Formula & Case & Method & Remark & ¹⁷O NMR quadrupolar coupling parameter C_Q [MHz] \\
\hline
amorphous InGaZnO4 & O atom (bonded to 1 In, 1 Ga and 1 Zn; 3.13 Å from the defect) at interstitial H (charge -1; as H on metal; nearest metals In at 1.9 Å, In at 2.0 Å, Zn at 3.3 Å, Zn at 3.3 Å and Ga at 3.3 Å) & HSE06 on r2SCAN geometries & such values missed their lab check; a learned potential made the glass; usually not the lowest form at this charge & 6.20 \\